Calculations on Ni2Pt2Al (space group C2/m) with DFT (PBEsol) yield an average volume per atom of 13 A^3/atom.
With DFT (PBEsol), we obtain for inverse spinel dizinc stannate (space group Imma) an average volume per atom of 12 A^3/atom.
With r²SCAN+rVV10, we obtain for orthorhombic FeGa (space group Cmcm) (remark: not the ground state) a net magnetic moment μ of 1.2 μB per atom.
Calculations on tetragonal Zn2OSe (space group I-42d) with TPSSh yield an average volume per atom of 17 A^3/atom.
Calculations on monoclinic ZnHgWO4 (space group Cc) with MACE-MPA-0+D3(BJ) (machine-learned potential) yield a bulk modulus K of 50 GPa.
Calculations on monoclinic LiO8 (space group Cm) (at 3 GPa) with DFT (r2SCAN) yield a lowest q = 0 optical phonon frequency ν_opt (minus sign if imaginary) of -46.85 cm⁻¹.
Calculations on orthorhombic antimony(III) selenide (space group Pnma) (-2% biaxial strain in the (010) plane) with HSE06+D3 yield a longest center-to-vertex distance in the Se coordination polyhedron of 2.775 angstrom and a lattice strain Δd/d_0 of the (010) planes of 0.907 %.
With hybrid DFT (HSE06), we obtain for CdPtH6 (space group R-3) a bulk modulus K of 27 GPa.
With DFT (r2SCAN), we obtain for monoclinic KAsF4 (space group C2) (+1.5% biaxial strain in the (001) plane) an average volume per atom of 17 A^3/atom.
Calculations on trigonal Ca2Au2AsBi (space group P3m1) with DFT (PBEsol) (remark: without LO-TO splitting) yield a highest phonon wavenumber at q = 0 (without LO–TO splitting) of 212 cm⁻¹.
With DFT (r2SCAN), we obtain for tetragonal GaMoO4F (space group P4/nmm) (at 4 GPa) an average volume per atom of 13 A^3/atom.
With DFT (r2SCAN), we obtain for trigonal BeZn2Te3 (space group P3m1) (at 1 GPa) a lowest q = 0 optical phonon frequency ν_opt (minus sign if imaginary) of 41.02 cm⁻¹, an average electronic part of the relative permittivity of 7.491, a zero-frequency electronic refractive index (directional average) of 2.737 and a birefringence (n_e − n_o) of 0.018.
Calculations on orthorhombic La2In3GaAl4 (space group Amm2) with DFT (PBEsol) yield a calculated density of 5.847 g/cm^3, an average nearest-neighbor distance of 2.778 angstrom, a cell parameter a of 6.276 angstrom, a lattice parameter b of 6.292 angstrom, a c-axis lattice parameter of 11.51 angstrom and a mean nearest-neighbour (NN) distance of gallium for a coordination number of 5 of 2.594 angstrom.
With MS2, we obtain for tetragonal Sc2RuIn (space group P4/mmm) (at 6 GPa) a near-Fermi-level density of states (DOS, window half-width ≈ 0.2 eV) of 0.343 states/eV per atom and an average Fermi velocity of 5.744 10⁵ m/s.
With DFT (r2SCAN), we obtain for orthorhombic InGa2B2As5 (space group Imm2) an average electron effective mass of 0.22 m_e.
Calculations on monoclinic BAl3P3As (space group Pm) with DFT (r2SCAN) yield a formation energy from the elements of -0.4 eV/atom.